DFT results

[harmonic transition-state theory on rev-vdW-DF2] Mo(C₆H₆)* → Mo* + C₆H₆* on the Mo(111) surface (remark: this method missed its lab check on barriers; the saddle has no imaginary mode on a rigid slab; an earlier saddle may be higher): decadic logarithm of the forward rate coefficient in s⁻¹ at 200 °C = 3.8, decadic logarithm of the forward rate coefficient in s⁻¹ at 300 °C = 5.3, decadic logarithm of the forward rate coefficient in s⁻¹ at 400 °C = 6.4, log10 of the reverse reaction rate per site in s⁻¹ at unit coverages and 300 °C = 8.6
[harmonic transition-state theory on optB88-vdW//rev-vdW-DF2] the reaction MoO2I2* → MoO2I* + I* on Si-terminated Mo3Si(110) (remark: the same calculation in rev-vdW-DF2 missed its lab check on barriers; it probably has a faster way to split): decadic logarithm of the forward rate coefficient in s⁻¹ at 200 °C = 7.5, decadic logarithm of the forward rate coefficient in s⁻¹ at 300 °C = 8.5, decadic logarithm of the forward rate coefficient in s⁻¹ at 400 °C = 9.1, log10 of the reverse reaction rate per site in s⁻¹ at unit coverages and 300 °C = 8.6, log10 of the reactive sticking coefficient at 300 °C = 0.0
[harmonic transition-state theory on RPBE//rev-vdW-DF2] the reaction Ru(CH3C(O)CHC(CH2)O)(acac)2* → Ru(acac)2* + CH3C(O)CHC(CH2)O* on Ru(0001), acac: acetylacetonate (remark: close to its periodic image, so may depend on the cell's size; the barrier may be too low, as DFT didn't follow the whole path): decadic logarithm of the forward rate coefficient in s⁻¹ at 200 °C = 9.4, decadic logarithm of the forward rate coefficient in s⁻¹ at 300 °C = 10.1, decadic logarithm of the forward rate coefficient in s⁻¹ at 400 °C = 10.6, log10 of the reverse reaction rate per site in s⁻¹ at unit coverages and 300 °C = 5.2
[harmonic transition-state theory on optB88-vdW//rev-vdW-DF2] the reaction SiBr3Cl* → SiBr2Cl* + Br* on Si-terminated C54-TiSi2(111) (remark: the same calculation in rev-vdW-DF2 missed its lab check on barriers): decadic logarithm of the forward rate coefficient in s⁻¹ at 200 °C = 8.4, decadic logarithm of the forward rate coefficient in s⁻¹ at 300 °C = 9.2, decadic logarithm of the forward rate coefficient in s⁻¹ at 400 °C = 9.7, log10 of the reverse reaction rate per site in s⁻¹ at unit coverages and 300 °C = 0.6, log10 of the reactive sticking coefficient at 300 °C = -3.0
[harmonic transition-state theory on optB88-vdW//rev-vdW-DF2] bond-breaking step CO₂* → CO* + O* on oxygen-precovered iridium (111), 9.7 O nm⁻², 1.03 nm² cell (remark: the same calculation in rev-vdW-DF2 missed its lab check on clean surfaces' barriers; the layer rearranges into a higher form than its reference, and a lower one may exist; the search may have missed a lower arrangement of the layer): decadic logarithm of the forward rate coefficient in s⁻¹ at 200 °C = -10.0, decadic logarithm of the forward rate coefficient in s⁻¹ at 300 °C = -6.4, decadic logarithm of the forward rate coefficient in s⁻¹ at 400 °C = -3.9, log10 of the reverse reaction rate per site in s⁻¹ at unit coverages and 300 °C = 5.9, base-10 logarithm of the reaction probability per incident gas molecule at 300 °C, if not blocked by the layer = -18.0
[harmonic transition-state theory on r²SCAN+rVV10//rev-vdW-DF2] reaction Mo((CH3)3CN)2* → Mo(CH3C(CH2)(CH3)N)((CH3)3CN)* + H* on Si-terminated tetragonal MoSi2(112) (remark: the same calculation in rev-vdW-DF2 missed its lab check on barriers): decadic logarithm of the forward rate coefficient in s⁻¹ at 200 °C = -5.7, decadic logarithm of the forward rate coefficient in s⁻¹ at 300 °C = -2.4, decadic logarithm of the forward rate coefficient in s⁻¹ at 400 °C = -0.1, log10 of the reverse reaction rate per site in s⁻¹ at unit coverages and 300 °C = -7.2
[harmonic transition-state theory on rev-vdW-DF2] W(C₂H₅)* → W* + C₂H₅* on the W(110) surface (remark: this method missed its lab check on barriers): decadic logarithm of the forward rate coefficient in s⁻¹ at 200 °C = 9.0, decadic logarithm of the forward rate coefficient in s⁻¹ at 300 °C = 9.7, decadic logarithm of the forward rate coefficient in s⁻¹ at 400 °C = 10.1, log10 of the reverse reaction rate per site in s⁻¹ at unit coverages and 300 °C = 7.7
[harmonic transition-state theory on optB88-vdW//rev-vdW-DF2] elementary step SiH₂F₂* → SiHF₂* + H* on the Si-terminated (011) surface of IrSi (axes b < a < c) (remark: the same calculation in rev-vdW-DF2 missed its lab check on barriers; the path may rise further; only an estimate, as no saddle converged; further bonds break past the saddle): decadic logarithm of the forward rate coefficient in s⁻¹ at 200 °C = 10.5, decadic logarithm of the forward rate coefficient in s⁻¹ at 300 °C = 10.7, decadic logarithm of the forward rate coefficient in s⁻¹ at 400 °C = 10.9, log10 of the reverse reaction rate per site in s⁻¹ at unit coverages and 300 °C = 0.2, log10 of the reactive sticking coefficient at 300 °C = -1.8
[harmonic transition-state theory on RPBE//rev-vdW-DF2] elementary step CH₂CH* → C₂H₂* + H* on β-Mo₂N(001) (Mo/N termination): decadic logarithm of the forward rate coefficient in s⁻¹ at 200 °C = 9.8, decadic logarithm of the forward rate coefficient in s⁻¹ at 300 °C = 10.4, decadic logarithm of the forward rate coefficient in s⁻¹ at 400 °C = 10.8, log10 of the reverse reaction rate per site in s⁻¹ at unit coverages and 300 °C = 9.3
[harmonic transition-state theory on optB88-vdW//rev-vdW-DF2] the reaction acac* → CH3C(O)CHC(CH2)O* + H* on Al/Co-terminated CoAl(110), acac: acetylacetonate (remark: the same calculation in rev-vdW-DF2 missed its lab check on barriers): decadic logarithm of the forward rate coefficient in s⁻¹ at 200 °C = 7.5, decadic logarithm of the forward rate coefficient in s⁻¹ at 300 °C = 8.4, decadic logarithm of the forward rate coefficient in s⁻¹ at 400 °C = 9.1, log10 of the reverse reaction rate per site in s⁻¹ at unit coverages and 300 °C = 4.7
[harmonic transition-state theory on optB88-vdW//rev-vdW-DF2] reaction Rh(Me-amd)(CO)2* → Rh(CO)2* + Me-amd* on Si-terminated MnP-type RhSi(011) (axes b < a < c), Me-amd: N,N'-dimethylacetamidinate (remark: the same calculation in rev-vdW-DF2 missed its lab check on barriers; no saddle, as the path falls straight to the products): decadic logarithm of the forward rate coefficient in s⁻¹ at 200 °C = 12.5, decadic logarithm of the forward rate coefficient in s⁻¹ at 300 °C = 12.5, decadic logarithm of the forward rate coefficient in s⁻¹ at 400 °C = 12.5, log10 of the reactive sticking coefficient at 300 °C = 0.0
[harmonic transition-state theory on r²SCAN+rVV10//rev-vdW-DF2] reaction B2* → 2 B* on Al-terminated θ-CuAl2(001) (remark: the same calculation in rev-vdW-DF2 missed its lab check on barriers; the saddle has no imaginary mode on a rigid slab; the surface itself rearranges; the barrier may be too low, as DFT didn't follow the whole path): decadic logarithm of the forward rate coefficient in s⁻¹ at 200 °C = 2.2, decadic logarithm of the forward rate coefficient in s⁻¹ at 300 °C = 4.1, decadic logarithm of the forward rate coefficient in s⁻¹ at 400 °C = 5.5, log10 of the reverse reaction rate per site in s⁻¹ at unit coverages and 300 °C = 6.8
[harmonic transition-state theory on rev-vdW-DF2] dissociation step *Al(CH₂CHCH₂)(CH₃) → *Al(CH₃) + *CH₂CHCH₂ on the (110) facet of RhAl terminated by both Al and Rh (remark: this method missed its lab check on barriers): decadic logarithm of the forward rate coefficient in s⁻¹ at 200 °C = 11.4, decadic logarithm of the forward rate coefficient in s⁻¹ at 300 °C = 11.6, decadic logarithm of the forward rate coefficient in s⁻¹ at 400 °C = 11.8, log10 of the reverse reaction rate per site in s⁻¹ at unit coverages and 300 °C = 6.7
[harmonic transition-state theory on RPBE//rev-vdW-DF2] surface reaction cyclo[CH₂CH₂CH₂CH₂CH₂]* → cyclo[CH₂CH₂CH₂CH₂CH]* + H* on a CsCl-type RuSi(110) surface terminated by both Ru and Si (remark: the reactant is unbound in this method, so this means little): decadic logarithm of the forward rate coefficient in s⁻¹ at 200 °C = -0.1, decadic logarithm of the forward rate coefficient in s⁻¹ at 300 °C = 2.1, decadic logarithm of the forward rate coefficient in s⁻¹ at 400 °C = 3.7
[harmonic transition-state theory on rev-vdW-DF2] the reaction AlH(CH3)2I* → Al(CH3)2I* + H* on Al-terminated Al3Ta(110) (remark: this method missed its lab check on barriers; the saddle is mainly another motion than the bond's breaking): decadic logarithm of the forward rate coefficient in s⁻¹ at 200 °C = 5.9, decadic logarithm of the forward rate coefficient in s⁻¹ at 300 °C = 6.7, decadic logarithm of the forward rate coefficient in s⁻¹ at 400 °C = 7.3, log10 of the reverse reaction rate per site in s⁻¹ at unit coverages and 300 °C = 7.4
[harmonic transition-state theory on optB88-vdW//rev-vdW-DF2] F atom transfer from adsorbed AlFI to the Al-terminated Al₃Ti(110) surface, leaving AlI* (remark: the same calculation in rev-vdW-DF2 missed its lab check on barriers): decadic logarithm of the forward rate coefficient in s⁻¹ at 200 °C = 7.0, decadic logarithm of the forward rate coefficient in s⁻¹ at 300 °C = 8.0, decadic logarithm of the forward rate coefficient in s⁻¹ at 400 °C = 8.8, log10 of the reverse reaction rate per site in s⁻¹ at unit coverages and 300 °C = 11.9
[harmonic transition-state theory on r²SCAN+rVV10//rev-vdW-DF2] Me-amd* + H₂O₂* → HMe-amd* + OOH* on the Rh(111) surface, HMe-amd: N,N'-dimethylacetamidine, Me-amd: N,N'-dimethylacetamidinate (remark: the same calculation in rev-vdW-DF2 missed its lab check on barriers; the slab's lower magnetic state isn't used; further bonds break past the saddle): log10 of the forward rate constant in s⁻¹ at 200 °C, per site at unit coverages = 12.8, log10 of the forward rate constant in s⁻¹ at 300 °C, per site at unit coverages = 12.5, log10 of the forward rate constant in s⁻¹ at 400 °C, per site at unit coverages = 12.4
[harmonic transition-state theory on rev-vdW-DF2] cyclo[CCHCHCHCH]* → cyclo[CCCHCHCH]* + H* on Co/Si-terminated CoSi(100) (remark: this method missed its lab check on barriers): decadic logarithm of the forward rate coefficient in s⁻¹ at 200 °C = 7.0, decadic logarithm of the forward rate coefficient in s⁻¹ at 300 °C = 8.0, decadic logarithm of the forward rate coefficient in s⁻¹ at 400 °C = 8.8, log10 of the reverse reaction rate per site in s⁻¹ at unit coverages and 300 °C = 11.7
[harmonic transition-state theory on optB88-vdW//rev-vdW-DF2] CH₂OH(ads) → CH₂(ads) + OH(ads) on Co(0001) (remark: the same calculation in rev-vdW-DF2 missed its lab check on barriers): decadic logarithm of the forward rate coefficient in s⁻¹ at 200 °C = 8.3, decadic logarithm of the forward rate coefficient in s⁻¹ at 300 °C = 9.2, decadic logarithm of the forward rate coefficient in s⁻¹ at 400 °C = 9.8, log10 of the reverse reaction rate per site in s⁻¹ at unit coverages and 300 °C = 0.5
[harmonic transition-state theory on optB88-vdW//rev-vdW-DF2] surface reaction CH₃NH_ads → CH₃_ads + NH_ads on NiSi₂(111), Si termination (remark: the same calculation in rev-vdW-DF2 missed its lab check on barriers): decadic logarithm of the forward rate coefficient in s⁻¹ at 200 °C = -13.8, decadic logarithm of the forward rate coefficient in s⁻¹ at 300 °C = -9.2, decadic logarithm of the forward rate coefficient in s⁻¹ at 400 °C = -5.9, log10 of the reverse reaction rate per site in s⁻¹ at unit coverages and 300 °C = -8.8
[harmonic transition-state theory on rev-vdW-DF2] reaction NO* → N* + O* on N-terminated ε-TaN(10-11) (remark: this method missed its lab check on barriers): decadic logarithm of the forward rate coefficient in s⁻¹ at 200 °C = 10.8, decadic logarithm of the forward rate coefficient in s⁻¹ at 300 °C = 11.2, decadic logarithm of the forward rate coefficient in s⁻¹ at 400 °C = 11.5, log10 of the reverse reaction rate per site in s⁻¹ at unit coverages and 300 °C = -13.7
[harmonic transition-state theory on rev-vdW-DF2] CH₂* → CH* + H* on Al/Ni-terminated NiAl(110) (remark: this method missed its lab check on barriers): decadic logarithm of the forward rate coefficient in s⁻¹ at 200 °C = 10.6, decadic logarithm of the forward rate coefficient in s⁻¹ at 300 °C = 11.1, decadic logarithm of the forward rate coefficient in s⁻¹ at 400 °C = 11.4, log10 of the reverse reaction rate per site in s⁻¹ at unit coverages and 300 °C = 7.7
[harmonic transition-state theory on r²SCAN+rVV10//rev-vdW-DF2] the reaction SiHCl3* → SiCl3* + H* on Ni/Si-terminated NiSi(111) precovered with 2.6 Si per nm², 1.16 nm² cell (remark: the same calculation in rev-vdW-DF2 missed its lab check on clean surfaces' barriers; may be too fast, as any rise to the separated fragments isn't counted): decadic logarithm of the forward rate coefficient in s⁻¹ at 200 °C = 7.2, decadic logarithm of the forward rate coefficient in s⁻¹ at 300 °C = 8.0, decadic logarithm of the forward rate coefficient in s⁻¹ at 400 °C = 8.6, log10 of the reactive sticking coefficient at 300 °C = -4.7
[harmonic transition-state theory on RPBE//rev-vdW-DF2] the reaction cyclo[C(CH2CH3)(SiH3)CHCHCHCH]* → (EtCp)* + SiH3* on Ni-terminated δ-Ni2Si(100) (axes b < a < c) (remark: it probably has a faster way to split): decadic logarithm of the forward rate coefficient in s⁻¹ at 200 °C = 1.4, decadic logarithm of the forward rate coefficient in s⁻¹ at 300 °C = 3.7, decadic logarithm of the forward rate coefficient in s⁻¹ at 400 °C = 5.3, log10 of the reverse reaction rate per site in s⁻¹ at unit coverages and 300 °C = -2.3, log10 of the reactive sticking coefficient at 300 °C = -3.6
[harmonic transition-state theory on RPBE//rev-vdW-DF2] the reaction CH3C(O)CHCCH* → CH2C(O)CHCCH* + H* on Al/Ir-terminated IrAl(110): decadic logarithm of the forward rate coefficient in s⁻¹ at 200 °C = 3.0, decadic logarithm of the forward rate coefficient in s⁻¹ at 300 °C = 4.6, decadic logarithm of the forward rate coefficient in s⁻¹ at 400 °C = 5.7, log10 of the reverse reaction rate per site in s⁻¹ at unit coverages and 300 °C = 4.7
[harmonic transition-state theory on RPBE//rev-vdW-DF2] reaction NH* → H* + N* on Si-terminated ZrSi2(021) (axes c < a < b): decadic logarithm of the forward rate coefficient in s⁻¹ at 200 °C = -0.5, decadic logarithm of the forward rate coefficient in s⁻¹ at 300 °C = 1.9, decadic logarithm of the forward rate coefficient in s⁻¹ at 400 °C = 3.6, log10 of the reverse reaction rate per site in s⁻¹ at unit coverages and 300 °C = 2.0